{"compound": "a-SiO2 (4.1 OH/nm²)", "system": "band of the Si-O stretch of OH bonded to Si (mixed with the antisymmetric Si-O stretch of O bonded to two Si; the lower in wavenumber of 2 such; one mode per cell) at the reacting site after the step O-H* + O-Si(nPr)Cl2* → (O)2Si(nPr)Cl* + HCl (earlier: Si(nPr)Cl3 binds at O-H and loses Cl as HCl), 1.5 nm² surface cell", "method": "rev-vdW-DF2", "remark": "not checked against measurements; one small patch, and a learned potential made the glass; the product may have lower forms", "infrared intensity (per cell, field normal to the surface) [km/mol]": 75}
{"compound": "clean Si(001)-2×1", "system": "band of the bend of SiH bonded to two Cl and Ge (the higher in wavenumber of 2 such; one mode per cell) at the reacting site after the step SiH2Cl2(g) → SiHCl2* + H* (at the two atoms of one dimer (bare Ge and bare Ge)), 2.4 nm² cell", "method": "rev-vdW-DF2", "remark": "not checked against measurements; the product may have lower forms", "infrared intensity (per cell, field normal to the surface) [km/mol]": 0.4}
{"compound": "β-Si3N4(0001) with 6.0 NH2 and 6.0 NH per nm²", "system": "band of the rock of CH3 bonded to N (the 3rd highest in wavenumber of 3 such; 2 modes per cell) at the reacting site after the step N-H* + Mo(NtBu)2(NMe2)2 → N-Mo(NtBu)2(NMe2)* + HNMe2, 1.5 nm² cell", "method": "rev-vdW-DF2", "remark": "not checked against measurements; the product may have lower forms", "infrared intensity (per cell, field normal to the surface) [km/mol]": 0.6}